We ran HSE06 on r²SCAN geometries on an O atom (neighbours Ga at 1.85 Å (which has 4 O), Zn at 2.23 Å (5 O), In at 2.23 Å (3 O), In at 2.25 Å (5 O); 4.51 Å from the defect) at an O vacancy holding one H (charge 0; as H on metal; the missing O was bonded to 1 In and 3 Zn; nearest metals Zn at 1.9 Å, Zn at 2.1 Å, Zn at 2.3 Å, In at 2.5 Å and Ga at 3.7 Å) in amorphous InGaZnO4 (cooled at 270 K/ps) (remark: not checked against measurements; a learned potential made the glass; the structure isn't a minimum in HSE06; this form is never the stable one in HSE06) and found that its ¹⁷O isotropic hyperfine coupling constant is -108 MHz, its principal ¹⁷O hyperfine coupling constant of smallest magnitude is -92.0 MHz, its intermediate-magnitude principal value of the ¹⁷O hyperfine tensor is -93.0 MHz and its principal value of A(¹⁷O) with the largest magnitude is -137 MHz.
When an O atom (neighbours Ga at 1.89 Å (which has 3 O), Ga at 1.98 Å (5 O), Zn at 2.04 Å (4 O), Zn at 2.24 Å (5 O); 3.48 Å from the defect) at an O vacancy holding one H (charge 0; as H on metal; the missing O was bonded to 2 In, 1 Ga and 1 Zn; nearest metals In at 2.0 Å, Zn at 2.2 Å, Ga at 2.4 Å, In at 2.9 Å and Ga at 3.5 Å) in amorphous In-Ga-Zn-O (In:Ga:Zn = 2:3:1) is calculated with LAK on r²SCAN geometries (remark: not checked against measurements; a learned potential made the glass; it may ionize in a larger cell; this form is never the stable one in HSE06), the ¹⁷O isotropic hyperfine coupling constant is -69.0 MHz, the principal ¹⁷O hyperfine coupling constant of smallest magnitude is -50.0 MHz, the intermediate-magnitude principal value of the ¹⁷O hyperfine tensor is -50.0 MHz and the principal value of A(¹⁷O) with the largest magnitude is -107 MHz.
We ran r²SCAN on an O atom (neighbours Ga at 1.86 Å (which has 3 O), Ga at 1.99 Å (6 O), In at 2.11 Å (6 O), In at 2.57 Å (5 O); 2.87 Å from the defect) at an O vacancy with one H 2.0 Å away (charge 0; as H on metal; the missing O was bonded to 2 Ga and 1 Zn; the metals nearest to the vacant site are Ga at 1.6 Å, Zn at 2.1 Å, Ga at 2.3 Å, Ga at 3.1 Å and Zn at 3.1 Å) in amorphous In-Ga-Zn-O (In:Ga:Zn = 1:2:1) (remark: not checked against measurements; a learned potential made the glass; this form is never the stable one in HSE06) and found that its ¹⁷O isotropic hyperfine coupling constant is -39.2 MHz, its principal ¹⁷O hyperfine coupling constant of smallest magnitude is -27.4 MHz, its intermediate-magnitude principal value of the ¹⁷O hyperfine tensor is -27.7 MHz and its principal value of A(¹⁷O) with the largest magnitude is -62.6 MHz.